cubic BaSnO3 (space group Pm-3m) was studied in r2SCAN0, where its calculated bandgap equals 4.06 eV. In the lab, it shows a band gap of 3.1 eV (perovskite).
Within r2SCAN+rVV10, Hg2Mg2SSe3 (space group P3m1) is found to have a calculated bandgap of 0.44 eV.
MgSc2Zr (space group P4/mmm) was studied in HSE06, where its calculated bandgap equals 0.00 eV.
AlB2N3 (space group I-4m2) (+1% biaxial strain in the (001) plane, other dimensions held) was studied in RS-DDH, where its calculated bandgap equals 5.03 eV.
Within r2SCAN, IrTaSi (space group F-43m) is found to have a calculated bandgap of 1.02 eV.
Within HSEsol, 1T-hafnium diselenide (space group P-3m1) (+3.6% shear strain between [1-100] and [11-20]) is found to have a calculated bandgap of 0.90 eV. Experimentally, HfSe2 (P-3m1) has a band gap of 1.13 eV (n-type).
ZrSi2Ge3 (space group P3m1) was studied in HSE06, where its calculated bandgap equals 0.22 eV.
Within HSE06, ZnCuYMg (space group F-43m) is found to have a calculated bandgap of 0.00 eV.
2H-tungsten diselenide (space group P6_3/mmc) (+4.5% biaxial strain in the (0001) plane) was studied in r2SCANh, where its calculated bandgap equals 0.95 eV. When unstrained WSe2 (layer-type, P63/mmc) is measured, the band gap is 1.2 eV.
TaLi7O6 (space group R3) (-2.4% biaxial strain in the (0001) plane) was studied in HSE06, where its calculated bandgap equals 5.73 eV.
SnRuCo2 (space group Fm-3m) was studied in WC, where its calculated bandgap equals 0.00 eV.
Within HSE06, Zn2Zr3HfN2 (space group Cm) is found to have a calculated bandgap of 0.00 eV.